{"compound": "c-silicon", "system": "gold-oxygen pair (Au_Si–O_i), charge +1, atom: Si with 1 O at 1.63 Å, 2 Si at 2.33 Å and 1 Au at 2.42 Å, 1.6 Å from the defect", "method": "PBEsol ΔSCF on r2SCAN geometries", "remark": "such values missed their lab check; one k-point can split like atoms by about 0.3 eV; the frozen core may make Si's shifts 10 to 20% too large; less sure, as charge may have moved towards the hole", "Si 2p binding energy shift with respect to the pristine bulk [eV]": 0.86}
{"compound": "chromium-doped wurtzite AlN (16.7% of cation sites)", "system": "zero pressure, single Al40Cr8N48 SQS realization, uniform (no nucleation or domain walls) switching through the layered hexagonal structure", "method": "r²SCAN", "remark": "not checked against measurements; an electronic state is unsure", "barrier height for polarization switching [meV per formula unit]": 122.0, "ΔE(reversed − initial), same dopant site occupancy [meV per formula unit]": 2.9, "½ΔP on switching, c-axis component [μC cm⁻²]": 126.2}
{"compound": "gas-phase reaction Sn(OiPr)2 → Sn(OH)(OiPr) + propene", "method": "transition-state theory on CCSD(T)//PBE0-D3(BJ)", "remark": "not checked against measurements", "log10 of the first-order rate coefficient at the high-pressure limit, in s⁻¹, at 200 °C": -14.8, "log10 of the first-order rate coefficient at the high-pressure limit, in s⁻¹, at 300 °C": -9.7, "log10 of the first-order rate coefficient at the high-pressure limit, in s⁻¹, at 400 °C": -6.1}
{"compound": "Pca2₁ HfO2", "system": "film orientation (101), biaxial strain +1%, switching mode uniform, path via Pbcm with O through the cation planes", "method": "HSE06 on r2SCAN+rVV10 geometries", "calculated energy gap (at the transition state) [eV]": 5.80}
{"compound": "monoclinic zirconia", "space_group": "P21/c", "system": "substitutional nickel on the zirconium site, ground-state configuration in each charge state", "method": "r²SCAN", "remark": "not checked against measurements", "relaxation volume of the defect with charge -1, electron chemical potential at the VBM [Å^3]": -1.5, "charge-state -1 relaxation volume, Fermi level pinned to the conduction band edge [Å^3]": -1.6}
{"compound": "amorphous InGaZnO4", "system": "In atom (bonded to 5 O; to 6 O without the defect; 2.41 Å from the defect) at interstitial H (charge -1; as a hydroxyl; nearest metals Ga at 2.3 Å, In at 2.4 Å, Ga at 2.4 Å, Ga at 2.6 Å and In at 3.0 Å)", "method": "LAK on r2SCAN geometries", "remark": "such values missed their lab check, which had only other elements; a learned potential made the glass; metals trap two of the electrons, and in HSE06 such forms are almost never as stable as charge +1; includes a lasting rearrangement of the glass", "quadrupole coupling constant C_Q of ¹¹⁵In [MHz]": 169}
{"compound": "oxygen interstitial (O_i) in amorphous In-Ga oxide with In:Ga = 1:5", "system": "peroxide configuration when the defect charge is 0, one O coordinated by two Ga (1.85, 2.34 Å), the other by Ga (1.96 Å) and In (2.18 Å)", "method": "DD-PBE0", "remark": "a learned potential made the glass; not checked against measurements, and a related check on crystals missed; a single hole may be bound too weakly; one site in one model; includes a lasting rearrangement of the glass", "(0/−) level's depth below the conduction band minimum [eV]": 1.69, "(−/2−) level's depth below the conduction band minimum [eV]": 2.33, "(0/−) level relative to the valence band maximum [eV]": 2.76, "(−/2−) level relative to the valence band maximum [eV]": 2.12}
{"compound": "dissociative (e,2e) reaction of gas-phase SiCl(OH) leading to neutral Si(OH) and the Cl⁺ ion", "method": "PBE0-D3(BJ)//ωB97X-D3(BJ)", "remark": "not checked against measurements", "thermochemical reaction threshold ΔE(0 K) [eV]": 17.56}